Comparing methods with experiment: density

CsPrCdTe3 (Cmcm)
- calculated, GGA-PBE: 5.17 g/cm³
- calculated, HSE: 5.24 g/cm³
- calculated, GGA-PBEsol: 5.659 g/cm³
- calculated, r2SCAN+rVV10: 5.5 g/cm³
- calculated, HSE06+D3: 5.83 g/cm³
- calculated, r²SCAN: 5.28 g/cm³
- experiment: 5.515 g/cm³ (orthorhombic, calculated from X-ray cell)

Zr2Be17 (R-3m)
- calculated, r2SCAN+rVV10: 3.13 g/cm³
- calculated, r²SCAN: 3.12 g/cm³
- experiment: 3.08 g/cm³ (given as specific gravity)
- experiment: 3.081 g/cm³ (X-ray density)
- experiment: 3.1 g/cm³

YbBe13 (Fm-3c)
- calculated, r²SCAN: 3.68 g/cm³
- experiment: 3.651 g/cm³ (X-ray density)

AuCd3 (P63cm)
- calculated, r²SCAN: 10.65 g/cm³
- calculated, r2SCAN+rVV10: 10.88 g/cm³
- experiment: 10.88 g/cm³ (Cu3P type, X-ray density, X-ray diffraction)

Sr3Ga3TaSi2O14 (P321)
- calculated, r2SCAN+rVV10: 5.16 g/cm³
- calculated, HSE: 5.08 g/cm³
- calculated, r2SCANh: 5.14 g/cm³
- calculated, GGA-PBEsol: 5.147 g/cm³
- calculated, r²SCAN: 5.11 g/cm³
- experiment: 5.12 g/cm³ (langasite type, single crystal, 298 K)

Ag2CdGeS4 (Pna21)
- calculated, r2SCANh: 4.77 g/cm³
- calculated, HSE: 4.71 g/cm³
- calculated, r2SCAN+rVV10: 4.84 g/cm³
- calculated, r²SCAN: 4.76 g/cm³
- experiment: 4.827 g/cm³ (orthorhombic, Pna2_1, X-ray density)

schafarzikite (FeSb2O4)
- calculated, r2SCAN+U: 5.4 g/cm³
- calculated, r2SCAN+rVV10: 5.61 g/cm³
- calculated, r²SCAN: 5.47 g/cm³
- calculated, GGA-PBE: 5.377 g/cm³
- calculated, r2SCAN+U+rVV10: 5.51 g/cm³
- experiment: 5.53 g/cm³ (schafarzikite, single crystal)

RbGe (P-43n)
- calculated, r2SCAN+rVV10: 3.73 g/cm³
- calculated, r²SCAN: 3.61 g/cm³
- experiment: 3.63 g/cm³ (cubic)
- experiment: 3.66 g/cm³ (cubic, X-ray density)

cementite-type Co3C
- calculated, GGA-PBEsol: 8.958 g/cm³
- calculated, r²SCAN: 8.69 g/cm³
- experiment: 8.07 g/cm³ (X-ray density)
- experiment: 8.4 g/cm³
- experiment: 8.098 g/cm³ (X-ray)

Ni2P2O7 (C2/m)
- calculated, r2SCAN+U+rVV10: 4.22 g/cm³
- calculated, r2SCAN+rVV10: 4.25 g/cm³
- calculated, r2SCAN+U: 4.18 g/cm³
- calculated, r²SCAN: 4.21 g/cm³
- experiment: 4.1698 g/cm³ (β, single crystal, 853 K, X-ray density, high-temperature Weissenberg X-ray)

KPb2Cl5 (P21/c)
- calculated, r²SCAN: 4.71 g/cm³
- calculated, r2SCAN+rVV10: 4.87 g/cm³
- experiment: 4.63 g/cm³ (monoclinic)
- experiment: 4.629 g/cm³ (monoclinic)

PuP2O7 (Pa-3)
- calculated, r²SCAN: 4.07 g/cm³
- calculated, r2SCAN+U: 4.03 g/cm³
- experiment: 4.37 g/cm³ (cubic)

Nb4CoP (P4/mcc)
- calculated, r²SCAN: 8.18 g/cm³
- calculated, r2SCAN+rVV10: 8.24 g/cm³
- calculated, GGA-PBE: 8.12 g/cm³
- experiment: 8.2 g/cm³ (Nb4CoSi type, X-ray density, X-ray diffraction)

pseudobrookite-type Al2TiO5
- calculated, PBE0: 3.74 g/cm³
- calculated, r2SCANh: 3.75 g/cm³
- calculated, r2SCAN+rVV10: 3.74 g/cm³
- calculated, HSE: 3.74 g/cm³
- calculated, GGA-PBEsol: 3.713 g/cm³
- calculated, r2SCAN+U: 3.71 g/cm³
- calculated, r²SCAN: 3.72 g/cm³
- calculated, HSE06+D3: 3.81 g/cm³
- experiment: 3.67 g/cm³ (orthorhombic, 298 K)
- experiment: 3.73 g/cm³ (tielite (pseudobrookite type))

AgSbS2 (Cc)
- calculated, r²SCAN: 5.28 g/cm³
- experiment: 5.25 g/cm³ (miargyrite)
- experiment: 5.29 g/cm³ (miargyrite, calculated from X-ray cell)

α-BeI2 (Ibam)
- calculated, r2SCAN+D3(BJ): 4.22 g/cm³
- calculated, PBE+D3(BJ): 4.361 g/cm³
- calculated, r2SCAN+rVV10: 4.28 g/cm³
- experiment: 4.325 g/cm³ (orthorhombic, 298 K)